| crystal | space group | functional | remark | result |
|---|---|---|---|---|
| Ba3HfSn2O9 | No. 123 | r²SCAN | doubtful | mh* (harmonic average over directions) 1.807 m0 |
| face-centered cubic W | - | r²SCAN | - | mean density of states in a window of roughly ±0.2 eV centred on EF 1.209 states/eV per atom; Fermi velocity averaged over the Fermi surface 4.903 10⁵ m/s |